We ran r²SCAN on PuMn$_2$Na$_3$Se$_6$ (C2/m) and found that its plasma energy ħω_p is 0.94 eV, its rms band velocity at the Fermi level is 1.75 ×10⁵ m/s, its ρ$_{0λ}$ product is 105 ×10⁻¹⁶ Ω m², its minimum plasma frequency is 0.56 eV, its ħω_p (max) is 1.20 eV and its ρ × λ (best axis) is 72.4 ×10⁻¹⁶ Ω m².